formula  symmetry  functional  remark  result
GaCdPt2  P4/mmm, #123  GGA-PBEsol  -  elastic constant C13 161.8 GPa; elastic constant C33 223.7 GPa; elastic constant C44 52.94 GPa; Drude plasma energy (mean over directions) 6.591 eV; Drude plasma energy (in the basal plane) 6.090 eV; Drude plasma energy (along c) 7.494 eV
Ba2ScAgO4  P4/mmm  vdW-DF3-opt1  -  elastic constant C13 45.79 GPa; elastic constant C33 199.3 GPa; elastic constant C44 13.78 GPa; Poisson's ratio (Hill average) 0.333
GaLi2BTe4  I-4, #82  GGA-PBEsol  -  elastic constant C13 30.70 GPa; elastic constant C33 44.21 GPa; elastic constant C44 23.01 GPa; Poisson's ratio (Hill average) 0.312; longitudinal speed of sound in a polycrystal 3.376 km/s; transverse speed of sound in a polycrystal 1.764 km/s
CdCu2I4  I-42m, #121  LDA  -  elastic constant C13 20.05 GPa; elastic constant C33 30.56 GPa; elastic constant C44 14.15 GPa; Poisson's ratio (Hill average) 0.311; longitudinal speed of sound in a polycrystal 2.674 km/s; transverse speed of sound in a polycrystal 1.401 km/s
CuSc2O4  P4/ncc, #130  GGA-PBEsol  not the ground state  elastic constant C13 99.02 GPa; elastic constant C33 309.4 GPa; elastic constant C44 67.94 GPa; largest spin moment on one atom 0.519 μB; Poisson's ratio (Hill average) 0.304; longitudinal speed of sound in a polycrystal 7.451 km/s
CrBa2O4  I4/mmm, #139  r²SCAN  -  elastic constant C13 61.96 GPa; elastic constant C33 167.4 GPa; elastic constant C44 38.94 GPa; largest spin moment on one atom 1.847 μB; Poisson's ratio (Hill average) 0.310; longitudinal speed of sound in a polycrystal 4.840 km/s
LaTlTe2  R3m, #160  GGA-PBEsol  -  elastic constant C13 24.85 GPa; elastic constant C33 48.71 GPa; elastic constant C44 17.44 GPa; Poisson's ratio (Hill average) 0.309; longitudinal speed of sound in a polycrystal 2.714 km/s; transverse speed of sound in a polycrystal 1.426 km/s
ZnCoZrSc  P4mm, #99  HSE  -  elastic constant C13 66.98 GPa; elastic constant C33 151.0 GPa; elastic constant C44 79.40 GPa; largest spin moment on one atom 1.785 μB; Poisson's ratio (Hill average) 0.228; longitudinal speed of sound in a polycrystal 5.487 km/s
Ca3BaSe4  P6_3/mmc, #194  GGA-PBEsol  -  elastic constant C13 31.58 GPa; elastic constant C33 86.31 GPa; elastic constant C44 36.73 GPa; Poisson's ratio (Hill average) 0.243; longitudinal speed of sound in a polycrystal 4.495 km/s; transverse speed of sound in a polycrystal 2.618 km/s
Zn2AuTi  P4/mmm, #123  GGA-PBEsol  -  elastic constant C13 109.8 GPa; elastic constant C33 158.8 GPa; elastic constant C44 71.66 GPa; Drude plasma energy (mean over directions) 5.265 eV; Drude plasma energy (in the basal plane) 5.819 eV; Drude plasma energy (along c) 3.930 eV
Zn2NaRbAs2  P-3m1, #164  GGA-PBEsol  -  elastic constant C13 12.15 GPa; elastic constant C33 36.15 GPa; elastic constant C44 16.01 GPa; Poisson's ratio (Hill average) 0.221; longitudinal speed of sound in a polycrystal 3.965 km/s; transverse speed of sound in a polycrystal 2.373 km/s
MnFe2Al3  P4/mmm  GGA-PBEsol  -  elastic constant C13 138.7 GPa; elastic constant C33 249.9 GPa; elastic constant C44 144.6 GPa; largest spin moment on one atom 2.158 μB; Poisson's ratio (Hill average) 0.260; longitudinal speed of sound in a polycrystal 7.319 km/s
SnAlSr  P-6m2, #187  GGA-PBEsol  -  elastic constant C13 16.16 GPa; elastic constant C33 56.28 GPa; elastic constant C44 29.79 GPa; Poisson's ratio (Hill average) 0.218; longitudinal speed of sound in a polycrystal 4.249 km/s; transverse speed of sound in a polycrystal 2.552 km/s
TlCdRhCl6  P312  HISS+SOC  -  elastic constant C13 13.51 GPa; elastic constant C33 21.40 GPa; elastic constant C44 7.45 GPa; Poisson's ratio (Hill average) 0.328; longitudinal speed of sound in a polycrystal 2.823 km/s; transverse speed of sound in a polycrystal 1.429 km/s
Be3Cd3S2Se4  P3m1, #156  GGA-PBEsol  -  elastic constant C13 42.67 GPa; elastic constant C33 151.8 GPa; elastic constant C44 20.75 GPa; Poisson's ratio (Hill average) 0.327; longitudinal speed of sound in a polycrystal 4.418 km/s; transverse speed of sound in a polycrystal 2.241 km/s
Ni4PdCu3  R-3m, #166  GGA-PBEsol  -  elastic constant C13 119.6 GPa; elastic constant C33 354.8 GPa; elastic constant C44 65.02 GPa; highest zone-centre vibration of the computed cell 310.1 cm⁻¹; largest spin moment on one atom 0.440 μB; energy of mixing from PdNi and CuNi in the R-3m structure 1.364 meV/atom
CrY2N  R-3m, #166  HSE  -  elastic constant C13 21.24 GPa; elastic constant C33 110.0 GPa; elastic constant C44 27.06 GPa; largest spin moment on one atom 4.384 μB; Poisson's ratio (Hill average) 0.240; longitudinal speed of sound in a polycrystal 5.002 km/s
ZnCdMg2Te4  R3m, #160  GGA-PBEsol  -  elastic constant C13 27.16 GPa; elastic constant C33 68.35 GPa; elastic constant C44 11.66 GPa; Poisson's ratio (Hill average) 0.343; longitudinal speed of sound in a polycrystal 3.513 km/s; transverse speed of sound in a polycrystal 1.716 km/s
AlB2-type Zn2Sc  -  GGA-PBEsol  -  elastic constant C13 52.09 GPa; elastic constant C33 113.9 GPa; elastic constant C44 53.05 GPa; Drude plasma energy (mean over directions) 5.652 eV; Drude plasma energy (in the basal plane) 4.907 eV; Drude plasma energy (along c) 6.904 eV
In2Ga2AlN5  R3m  GGA-PBEsol  -  elastic constant C13 88.38 GPa; elastic constant C33 342.8 GPa; elastic constant C44 63.26 GPa; Poisson's ratio (Hill average) 0.296; Vickers hardness (empirical estimate) 11.59 GPa; longitudinal speed of sound in a polycrystal 6.614 km/s
Hf2Al  I4/mmm  LDA  -  elastic constant C13 122.3 GPa; elastic constant C33 132.2 GPa; elastic constant C44 118.0 GPa; Poisson's ratio (Hill average) 0.352; longitudinal speed of sound in a polycrystal 4.006 km/s; transverse speed of sound in a polycrystal 1.917 km/s
GaNiLa2  P4/mmm, #123  GGA-PBEsol  -  elastic constant C13 53.57 GPa; elastic constant C33 78.50 GPa; elastic constant C44 14.11 GPa; Drude plasma energy (mean over directions) 3.982 eV; Drude plasma energy (in the basal plane) 3.920 eV; resistivity times mean free path, ρλ (mean over directions) 14.26 10⁻¹⁶ Ω m²
Al7P6As  R3m, #160  GGA-PBEsol  -  elastic constant C13 45.73 GPa; elastic constant C33 162.4 GPa; elastic constant C44 39.44 GPa; Poisson's ratio (Hill average) 0.275; Vickers hardness (empirical estimate) 6.759 GPa; longitudinal speed of sound in a polycrystal 7.501 km/s
Cu8Ni3Co  P-3m1, #164  GGA-PBEsol  -  elastic constant C13 109.3 GPa; elastic constant C33 327.3 GPa; elastic constant C44 60.17 GPa; highest zone-centre vibration of the computed cell 283.1 cm⁻¹; largest spin moment on one atom 1.547 μB; energy of mixing from NiCu2 and CoCu2 in the P-3m1 structure 11.09 meV/atom